DFT results

crystal  space group  system  functional  remark  result
Mo3Si  Pm-3n  interstitial Cl  LAK + defect scattering theory  not checked against measurements; a host atom left its site as it relaxed  Δρ_0/c in the dilute limit 25.0 μΩ cm per at.%
adsorbate-free Ru(0001)  -  Cl atom (bonded to Si, and to Ru of the surface; one of 3 alike) of intact adsorbed SiHCl3, coverage 0.99 × 10¹⁴ cm⁻²  r²SCAN ΔSCF on r²SCAN+rVV10 geometries  its lab check passed, but had no case like this; at best metastable, as a reacted form is lower  Cl 2p3/2 core-level binding energy relative to E_F (calibrated against one experimental peak) 200.78 eV
N(Al)2(Ga) dangling-bond defect near the interfaces of SiO2 with the polar faces of Al0.25Ga0.75N  -  0.8 Å into the Al0.25Ga0.75N from interface 2, the N face, (000-1), of Al0.25Ga0.75N against SiO2, total charge +1, reaction: N-H + H on an anion → bare N + H2  r2SCAN meta-GGA  one path at one site in one model; not checked against measurements  E_IS relative to isolated DB⁰ + H2(g) + h⁺ at the Al0.25Ga0.75N VBM -4.33 eV
alpha-quartz silica  P3221  H(i)–F(O), charge 0, C1 symmetry, local vibrational mode: the 2nd highest of 4, a bend or wag of H across its bond to Si, in a phonon gap  r2SCAN meta-GGA  -  kinetic energy distribution (KED) fraction for the H atom in the defect 0.81; kinetic energy fraction of the mode localized on a Si neighbor at 1.44 Å from the defect H 0.08; tilt of the defect H atom's oscillation direction away from the c-axis 35 degrees